Calculations on PbBi2S4 [R-3m] with rVV10 yield a mean electron effective mass of 0.22 m_e.
Calculations on Ga4AlAs3Sb2 [Imm2] (at 1 GPa) with HLE16 yield a mean electron effective mass of 0.04 m_e.
Calculations on IrAuS4 [P2/m] (+2.25% biaxial strain in the (001) plane, other dimensions held) with HSE yield a mean electron effective mass of 0.52 m_e.
Calculations on Rb₂MgCdF₆ [Fm3̄m, no. 225] (biaxially strained by -1% in the (001) plane) with GGA-PBEsol yield a mean electron effective mass of 0.51 m_e.